Compound	Symmetry	Functional	Formation energy [eV/atom]	experiment
SrN6	C2/m	r2SCAN+rVV10	-0.25	SrN6 (Fddd): formation enthalpy = 8.8 kJ/mol, or 0.013 eV/atom (298 K)
LuLiCs2Br6	P-3m1	PBEsol	-1.82	-
Sr3O5	Cm	r2SCAN	-2.29	-
Al2Mg3O6	C2/m	HSE06	-2.89	-
PdRb2Cl4	P4/mmm	r2SCAN+rVV10	-1.67	-
Be2P2Se6	R-3	r2SCAN+rVV10	-0.30	-
RbSn(CO3)F	Cm	r2SCAN	-1.87	-
Cd2SiO4	I-42m	HSE06	-1.91	-
Al2IrRh	Fm-3m	r2SCAN	-1.11	-
CaLaReH6	F-43m	r2SCANh	-0.67	-
MgZnSi	F-43m	r2SCAN	0.00	-
BaB2P4	C2	r2SCAN+rVV10	-0.60	-
Nb2NaRbO6	R3m	r2SCAN	-2.70	-
TlSc2N	P63/mmc	r2SCAN	-1.27	-
ZrRh6Si4	P-6m2	r2SCAN	-0.97	-
SrCaP	R3m	PBEsol	-0.86	-